NbCrN2 (space group Pmm2, #25) (+2.4% strain along [001], no Poisson relaxation) was studied in GGA-PBEsol, where its DOS near EF (about ±0.2 eV) equals 0.482 states/eV per atom, its mean magnitude of the group velocity on the Fermi surface equals 2.529 10⁵ m/s, its strain energy per atom equals 10.25 meV/atom and its uniaxial stress (+ tensile, − compressive) equals 14.56 GPa.